First-principles data

According to DD-r2SCAN, Ir replacing Sn in rutile O$_2$Sn (spin magnetic moments of 2 and 1 μB in charge states +1 and 0, respectively) (remark: such barriers missed their lab check, and real ones can be far lower) has a classical capture barrier from the configuration-coordinate curves (electron capture at charge +1) of 0.41 eV, a Marcus capture barrier (electron capture at charge +1) of 0.41 eV, a classical capture barrier from the configuration-coordinate curves (hole capture at charge 0) of 0.79 eV and a Marcus capture barrier (hole capture at charge 0) of 0.75 eV.

According to DD-r2SCAN, an interstitial H atom in 2H-MoS$_2$ (P6$_3$/mmc) (spin magnetic moments of 0 and 1 μB in charge states +1 and 0, respectively) (remark: one vibration describes it poorly; from an extrapolated curve; such barriers missed their lab check, and real ones can be far lower) has a classical capture barrier from the configuration-coordinate curves (electron capture at charge +1) of 0.01 eV, a Marcus capture barrier (electron capture at charge +1) of 0.00 eV and a Marcus capture barrier (hole capture at charge 0) of 0.04 eV.